Computed values

At the LAK level, Cu2ZnSnSe2S2 [Pmn21] (remark: doubtful: it includes the strain energy of another functional's geometry) shows a ΔE_mix vs. Pmn21 Cu2ZnSnS4 and Pmn21 Cu2ZnSnSe4 of 9.726 meV per atom. According to PET-OMat-S (machine-learned potential), monoclinic Ca4Pt [P2/m, #10] has a formation energy per atom of -0.43 eV/atom. According to r²SCAN+D4, tetragonal CaCu2SiSe4 [I-42m, #121] (on the lattice of CaCu2SiS4) has a frequency of the lowest Γ-point optical mode (negative values denote imaginary frequencies) of -56.12 cm^-1, an average high-frequency dielectric constant of 7.511 and a mean long-wavelength refractive index of 2.741. According to optB86b-vdW+SOC, tetragonal PtAu3 [P4/mmm, #123] (on the lattice of NiAu3) has a theoretical band gap of 0.00 eV. At the DFT (PBEsol) level, tetragonal LaPt2GaGe [I4mm, #107] shows a density of states N(E) averaged over approximately EF ± 0.2 eV of 0.759 states/eV per atom, an elastic stiffness c11 of 164.5 GPa, an elastic stiffness c12 of 75.34 GPa, an elastic stiffness c13 of 110.8 GPa, an elastic stiffness c33 of 177.4 GPa and an elastic stiffness c44 of 30.65 GPa. At the r2SCAN meta-GGA level, Ba4SeTe3 [Pmmm] (at 3 GPa) (remark: without LO-TO splitting) shows a highest Γ-point phonon frequency of 132 cm^-1. According to HSE06 hybrid DFT, Sc6CoNi3Zn2 [I4mm] has a theoretical band gap of 0.00 eV. At the r2SCAN meta-GGA level, rhombohedral NaPS2 [R3m, #160] shows a volume of 18.7 Å³ per atom. At the r²SCAN+D3(BJ)-ATM level, orthorhombic Zr3P2O3 [Cmcm, #63] shows a formation energy per atom of -2.31 eV/atom. According to r2SCAN meta-GGA, tetragonal Al2Se5 [I4/m, #87] (remark: doubtful) has a directionally averaged hole effective mass (harmonic mean) of 0.843 mₑ. At the r²SCAN+rVV10 level, orthorhombic La4NiAl3 [Pmm2, #25] shows a volume of 27.3 Å³ per atom. At the DFT (PBEsol) level, hexagonal ZrNb2AlC2 [P63/mmc, #194] shows an elastic stiffness c33 of 322.2 GPa, an elastic stiffness c44 of 154.9 GPa, a Poisson's ratio (Voigt–Reuss–Hill average) of 0.225, a longitudinal wave speed cL in a polycrystal of 7.518 km s⁻¹, a polycrystalline shear wave velocity of 4.479 km s⁻¹ and a Debye temperature (elastic) of 614.9 K.